At the r2SCAN meta-GGA level, V_O with NH added, near the amorphous SiO2/amorphous InGaZnO4 interface (distance from interface 1 into the amorphous SiO2: 1.6 Å) (remark: one site in one model; this method missed its lab check) shows a length of the N-H bond, charge 0 of 1.019 Å, an ω_e of the N-H stretch, charge state 0 of 3469 cm-1, an anharmonic N-H stretch wavenumber, charge state 0 of 3327 cm-1, a harmonic N-D bond-stretching wavenumber, charge state q = 0 of 2535 cm-1 and an anharmonic N-deuterium stretching vibrational frequency in the 0 charge state of 2458 cm-1.
At the r2SCAN meta-GGA level, an O vacancy with added NH near the interface of Al2O3 on cation-terminated In0.5Ga0.5As(001) (distance into In0.5Ga0.5As from interface 1: 0.1 Å (upper cation-terminated (001) face of In0.5Ga0.5As, Al2O3 overlayer)) (remark: one site in one model; this method missed its lab check) shows a length of the N-H bond, charge 0 of 1.022 Å, an ω_e of the N-H stretch, charge state 0 of 3383 cm-1, an anharmonic N-H stretch wavenumber, charge state 0 of 3220 cm-1, a harmonic N-D bond-stretching wavenumber, charge state q = 0 of 2472 cm-1 and an anharmonic N-deuterium stretching vibrational frequency in the 0 charge state of 2385 cm-1.
At the r2SCAN meta-GGA level, S on N's site with added H near the interface of Si3N4 on the polar faces of GaN (Si3N4/GaN interface 1, gallium-polar (0001) orientation of the GaN, 3.9 Å into the GaN) (remark: one site in one model; this method missed its lab check) shows a length of the N-H bond, charge +2 of 1.013 Å, an ω_e of the N-H stretch, charge state +2 of 3504 cm-1, an anharmonic N-H stretch wavenumber, charge state +2 of 3353 cm-1, a harmonic N-D bond-stretching wavenumber, charge state q = +2 of 2560 cm-1 and an anharmonic N-deuterium stretching vibrational frequency in the +2 charge state of 2479 cm-1.